Q: What does GGA-PBE give for a substitutional selenium impurity at the chlorine site in orthorhombic PbClI (Pnma) (1/8 substitution)?
A: The total magnetization of the cell is 0.997 μ_B and the maximum spin magnetic moment on a single atom is 0.319 μ_B.

Q: What does LDA give for a substitutional boron impurity at the silicon site in β-Si3N4 (P63/m) (doped with 16.7% boron) (remark: doubtful: the moment doesn't fit the electron count, so bands are partly filled on this k-mesh)?
A: The total magnetization of the cell is 0.591 μ_B and the maximum spin magnetic moment on a single atom is 0.300 μ_B.

Task: estimate the revPBE+D3(BJ) result for a neutral missing phosphorus atom in tetragonal ordered AlP0.5Sb0.5 (P-4m2) (supercell of 32 atoms) (remark: doubtful).
Answer: total magnetization of the cell 0.235 μ_B and maximum spin magnetic moment on a single atom 0.023 μ_B

Task: estimate the revPBE+D3 result for a substitutional sulfur impurity at the chlorine site in zhangpeishanite (BaFCl) (1/8 substitution).
Answer: total magnetization of the cell 1 μ_B and maximum spin magnetic moment on a single atom 0.785 μ_B

Task: estimate the r²SCAN result for a substitutional aluminum impurity at the tin site in monoclinic ZnSnO3 (P2/c) (doped with 25% aluminum) (remark: doubtful).
Answer: total magnetization of the cell 0.054 μ_B and maximum spin magnetic moment on a single atom 0.034 μ_B

Task: estimate the WC result for Se substituting for Br in a sheet of Sc2F3Br3 (1 in 12).
Answer: total magnetization of the cell 1 μ_B and maximum spin magnetic moment on a single atom 0.685 μ_B

Q: What does RPBE give for a neutral missing molybdenum atom (next to 6 Se) in hexagonal MoSeTe (P-6m2) (supercell of 24 atoms) (remark: doubtful: the moment doesn't fit the electron count, so bands are partly filled on this k-mesh)?
A: The total magnetization of the cell is 1.864 μ_B and the maximum spin magnetic moment on a single atom is 0.297 μ_B.

Task: estimate the mBJ result for a substitutional niobium impurity at the zirconium site in tetragonal ZrO2 (1/8 substitution).
Answer: total magnetization of the cell 1 μ_B and maximum spin magnetic moment on a single atom 0.900 μ_B

Task: estimate the GGA-PBE result for a substitutional sodium impurity at the magnesium site in orthorhombic MgCoGeO4 (Imma) (1/4 substitution) (remark: doubtful).
Answer: total magnetization of the cell 0.000 μ_B and maximum spin magnetic moment on a single atom 2.659 μ_B

Task: estimate the GGA-PBE result for a neutral missing gallium atom in rhombohedral ordered In0.5Ga0.5AlO3 (R3) (supercell of 40 atoms).
Answer: total magnetization of the cell 2.998 μ_B and maximum spin magnetic moment on a single atom 0.368 μ_B

Task: estimate the GGA-PBEsol result for a substitutional manganese impurity at the sodium site in tetragonal Na2MoO4 (I41/amd) (1/8 substitution).
Answer: total magnetization of the cell 4 μ_B and maximum spin magnetic moment on a single atom 3.821 μ_B

Q: What does LDA give for a neutral missing hafnium atom in tetragonal ordered Hf0.5Zr0.5O2 (P-4m2) (supercell of 24 atoms)?
A: The total magnetization of the cell is 4.002 μ_B and the maximum spin magnetic moment on a single atom is 0.528 μ_B.